1. orthorhombic lead tetraborate (Pmn2$_1$, No. 31): r²SCAN density-of-states mass of the electrons 0.65 mₑ, electron mass in the lightest direction 0.64 mₑ, electron mass in the heaviest direction 0.68 mₑ, electrons' distance to the next band at their edge 1.05 eV, density-of-states mass of the holes 1.92 mₑ, hole mass in the lightest direction 1.46 mₑ
2. cubic indium(I) chloride (Fm$\bar{3}$m, No. 225): r2SCAN+rVV10 density 3.96 g/cm³, cohesive energy 2.89 eV/atom [experiment: InCl (P213): cohesive energy = 2.95 eV per atom; InCl (phase not stated): density = 4.19 g/cm³ (cubic)]
3. tetragonal SrAl$_3$Si (P4/mmm, No. 123): PBEsol with the coupling to phonons Sommerfeld coefficient γ 8.33 mJ/(mol K²)
4. MnS (P63/mmc): r²SCAN density-of-states mass of the electrons 1.75 mₑ, electron mass in the lightest direction 0.57 mₑ, electron mass in the heaviest direction 1.51 mₑ, electrons' distance to the next band at their edge 1.69 eV, density-of-states mass of the holes 0.86 mₑ, hole mass in the lightest direction 0.41 mₑ
5. monoclinic CaTaO$_3$(OH) (Cm, No. 8): r2SCAN+rVV10 calculated band gap 3.34 eV
6. rhombohedral YNiGa$_4$Ge$_2$ (R$\bar{3}$m, No. 166): r2SCAN+rVV10 calculated band gap 0.00 eV
7. rhombohedral SrTaN$_2$ (R$\bar{3}$m, No. 166): GGA-PBEsol logarithmic mean energy of the phonons that couple 23.4 meV, London penetration depth without defects 50 nm, coherence length without defects 56 nm, spread of the superconducting gap over the Fermi surface 21 %, product of λ and the phonons' mean square energy 1106 meV²
8. rhombohedral BiCuHgS$_3$ (R3m, No. 160): r2SCAN+rVV10 density 6.89 g/cm³, cohesive energy 3.04 eV/atom